| formula | system | theory | remark | electron affinity [eV] |
|---|---|---|---|---|
| SSeW | two-dimensional structure, uniaxial ε = +1.5% along the shortest lattice translation | GGA-PBE | doubtful | 3.46 |
| PtSe4Sn | two-dimensional structure | RPBE | - | 4.49 |
| GaInSe3 | two-dimensional structure, -1% in-plane uniaxial strain perpendicular to the shortest lattice vector | LDA | doubtful | 6.06 |
| W2SeTe3 | sheet | PW91 | doubtful | 3.66 |
| Bi2PbTe4 | two-dimensional structure | GGA-PBEsol | - | 4.44 |
| MoSSe | two-dimensional structure | r²SCAN | doubtful | 4.60 |
| BiO4PS4Ta2 | two-dimensional structure | WC | doubtful | 4.01 |
| tin monoxide | two-dimensional structure, uniaxial Δa/a0 = +4.8% at fixed transverse dimensions, with a the shortest lattice vector | GGA-PBE | - | 2.54 |